Calculated properties

1. ScCu$_{4}$S$_{4}$ (space group I$\bar{4}$2m): DFT-r2SCAN electric field gradient V$_{zz}$ at Sc 0.34 ×10²¹ V/m², asymmetry parameter of the electric field gradient at Sc 0.00, unsigned quadrupole coupling constant (QCC) of Sc 1.81 MHz, Sc NQR frequency ν$_{NQR}$ (highest line) 0.389 MHz, electric field gradient V$_{zz}$ at S -2.51 ×10²¹ V/m², asymmetry parameter of the electric field gradient at S 0.04
2. SrMgSi2P4 (space group I-4): DFT-r2SCAN electric field gradient V$_{zz}$ at Sr 5.88 ×10²¹ V/m², asymmetry parameter of the electric field gradient at Sr 0.00, unsigned quadrupole coupling constant (QCC) of Sr 43.4 MHz, Sr NQR frequency ν$_{NQR}$ (highest line) 7.23 MHz, electric field gradient V$_{zz}$ at Mg 2.46 ×10²¹ V/m², asymmetry parameter of the electric field gradient at Mg 0.00
3. NiCu$_{2}$F$_{8}$ (space group P2$_{1}$/c): r²SCAN+U electric field gradient V$_{zz}$ at Cu -25.5 ×10²¹ V/m², asymmetry parameter of the electric field gradient at Cu 0.05, unsigned quadrupole coupling constant (QCC) of Cu 136 MHz, Cu NQR frequency ν$_{NQR}$ (highest line) 67.9 MHz, electric field gradient V$_{zz}$ at Ni -2.48 ×10²¹ V/m², asymmetry parameter of the electric field gradient at Ni 0.21
4. W$_{2}$Y$_{5}$C$_{7}$ (space group Cmmm): DFT-r2SCAN electric field gradient V$_{zz}$ at W -41.8 ×10²¹ V/m², asymmetry parameter of the electric field gradient at W 0.67
5. Pt$_{2}$Ni (space group I4/mmm): DFT-r2SCAN electric field gradient V$_{zz}$ at Ni 4.36 ×10²¹ V/m², asymmetry parameter of the electric field gradient at Ni 0.00, unsigned quadrupole coupling constant (QCC) of Ni 17.1 MHz, Ni NQR frequency ν$_{NQR}$ (highest line) 8.54 MHz
6. Cu$_{4}$SrAs$_{3}$ (space group P4/mmm): DFT-r2SCAN electric field gradient V$_{zz}$ at Sr -0.03 ×10²¹ V/m², electric field gradient V$_{zz}$ at Cu 0.64 ×10²¹ V/m², asymmetry parameter of the electric field gradient at Cu 0.07, unsigned quadrupole coupling constant (QCC) of Cu 3.41 MHz, Cu NQR frequency ν$_{NQR}$ (highest line) 1.71 MHz
7. SrZnMnF6 (space group P312): r²SCAN+U electric field gradient V$_{zz}$ at Sr -1.74 ×10²¹ V/m², asymmetry parameter of the electric field gradient at Sr 0.00, unsigned quadrupole coupling constant (QCC) of Sr 12.8 MHz, Sr NQR frequency ν$_{NQR}$ (highest line) 2.13 MHz, electric field gradient V$_{zz}$ at Zn 0.62 ×10²¹ V/m², asymmetry parameter of the electric field gradient at Zn 0.00
8. C$_{16}$H$_{14}$CoN$_{2}$O$_{5}$ (space group P$\bar{1}$): r²SCAN+rVV10 electric field gradient V$_{zz}$ at Co 12.3 ×10²¹ V/m², asymmetry parameter of the electric field gradient at Co 0.41, unsigned quadrupole coupling constant (QCC) of Co 124 MHz, Co NQR frequency ν$_{NQR}$ (highest line) 26.2 MHz